Calculated properties

trigonal AlBaF6Rb (P-31c); r²SCAN; ΔE_f: -3.78 eV/atom
orthorhombic Gd2S3 (Pnma); r²SCAN; ΔE_f: -2.35 eV/atom
tetragonal AgAl4Ti5 (P4/mmm); r²SCAN; ΔE_f: -0.35 eV/atom
orthorhombic LiNaO7P2Zn (C222_1); r²SCAN; ΔE_f: -2.37 eV/atom
K2CeThSe4 (P2/m); r2SCAN+rVV10; ΔE_f: -1.90 eV/atom
Ba2Pt3 (Cmce); r²SCAN; ΔE_f: -0.90 eV/atom
tetragonal AlHgTe2 (I4/mcm); r2SCAN+rVV10; ΔE_f: -0.31 eV/atom
rhombohedral La2Rh (R-3m); r²SCAN; ΔE_f: -0.60 eV/atom
orthorhombic AlTiV6 (Amm2); r²SCAN; ΔE_f: -0.13 eV/atom
K2Pt(SeO3)2 (C2/m); r2SCAN+rVV10; ΔE_f: -1.15 eV/atom
Mn6Si5 (Ibam); r²SCAN; ΔE_f: -0.34 eV/atom
orthorhombic Co3Ga8Pd2 (Cmmm); r²SCAN; ΔE_f: -0.29 eV/atom